Simulation summary

Formula  Symmetry  Case  Theory  Remark  Result
Ti5Sn4  P63/mcm  interstitial O  r2SCAN meta-GGA  -  binding energy of a single interstitial O atom 2.87 eV; relaxation volume of one O interstitial 11.4 Å³; difference in total cell magnetic moment (with minus without one interstitial O atom) -2.91 Bohr magnetons
NbGe2  P6222  interstitial O  r2SCAN meta-GGA  -  binding energy of a single interstitial O atom 0.18 eV; relaxation volume of one O interstitial 11.9 Å³
TiGeSb  Pnma  interstitial O  r2SCAN meta-GGA  -  binding energy of a single interstitial O atom 1.92 eV; relaxation volume of one O interstitial 12.1 Å³; difference in total cell magnetic moment (with minus without one interstitial O atom) 0.00 Bohr magnetons
Zr5As4  P63/mcm  interstitial O  r2SCAN meta-GGA  -  binding energy of a single interstitial O atom 2.62 eV; relaxation volume of one O interstitial 17.6 Å³; difference in total cell magnetic moment (with minus without one interstitial O atom) 0.00 Bohr magnetons
barium strontium vanadium oxide Ba6Sr4V6O25  P3  O_i defect  r2SCAN meta-GGA  -  binding energy of a single interstitial O atom 0.79 eV; relaxation volume of one O interstitial -8.3 Å³; difference in total cell magnetic moment (with minus without one interstitial O atom) 0.00 Bohr magnetons
strontium niobium oxide Sr5Nb2O10  Pc  O_i defect  r2SCAN+rVV10  -  binding energy of a single interstitial O atom 0.81 eV; relaxation volume of one O interstitial 2.3 Å³; difference in total cell magnetic moment (with minus without one interstitial O atom) 0.00 Bohr magnetons
Ti2Os3Ge  P-3m1  interstitial O  r2SCAN meta-GGA  -  binding energy of a single interstitial O atom 0.44 eV; relaxation volume of one O interstitial 9.9 Å³; difference in total cell magnetic moment (with minus without one interstitial O atom) 0.00 Bohr magnetons
zirconium tin silicide Zr5Sn2Si  I4/mcm  O_i defect  r2SCAN meta-GGA  -  binding energy of a single interstitial O atom 4.69 eV; relaxation volume of one O interstitial 9.2 Å³; difference in total cell magnetic moment (with minus without one interstitial O atom) 0.37 Bohr magnetons
niobium vanadium boride Nb11VB12  Pm  O_i defect  r2SCAN meta-GGA  sensitive to the k-mesh  binding energy of a single interstitial O atom 0.73 eV